We ran DFT-LDA on Zn₃In₂O₆ [R3m, no. 160] and found that its theoretical lowest direct bandgap is 0.617 eV. Measurements on Zn3In2O6 (lamellar, wurtzite-type ZnO slabs interspersed with InO3 lamella, R-3m) find a band gap of 2.6 eV.
We ran MS0 on HgPbS [P3m1, no. 156] and found that its theoretical lowest direct bandgap is 1.342 eV.
We ran HSE on Rb2TeCl4I2 [I4/m] and found that its theoretical lowest direct bandgap is 2.850 eV.
When SrRuZnH₆ [R3m, no. 160] (at the lattice parameters of SrRuCdH₆) is calculated with HSE, the theoretical lowest direct bandgap is 3.628 eV.